gaseous ScCl2(NEt2), name: dichloro(diethylamido)scandium / ωB97X-D3(BJ) / r(Sc-Cl) (center to ligand): 2.318 Å / internuclear separation R(Sc–N): 1.940 Å / θ(Cl–Sc–Cl): 124 deg / Cl–Sc–N angle: 117 deg
gas-phase ligand-exchange reaction ScBr3 + SiCl(CH3)3 → ScBr2Cl + SiBr(CH3)3 / ωB97X-D3(BJ) / distance between the newly bonded Sc and Cl atoms in the first product: 2.26 Å / Mayer bond order of the first product's new scandium–chlorine bond: 1.11 / net atomic charge of Sc in the first product by Hirshfeld partitioning: 0.63 e / length of the newly formed Si–Br bond in the second product: 2.24 Å / Mayer bond order between the newly bonded Si and Br atoms in the second product: 1.06 / Si Hirshfeld charge (product 2): 0.37 e